compound	symmetry	system	method	remark	result
GaTa3C	Cmcm	Ta-site Mo (Mo(Ta)) (15-fold site), 1 in 18	r2SCAN+SOC	doubtful: it includes the strain energy of another functional's geometry	substitutional energy 0.8 eV
Bi2Mg2Ba(101) surface	I4/mmm	4.4 Å film	DFT (PBEsol)	-	E_vac − E_CBM 3.2 eV
OsFrF6(11-20) surface	R-3	12.1 Å film	DFT (r2SCAN)	-	E_vac − E_CBM 5.3 eV
YHOSe	P21/m	(010) surface, 5.9 Å film	DFT (PBEsol)	-	E_vac − E_CBM 2.5 eV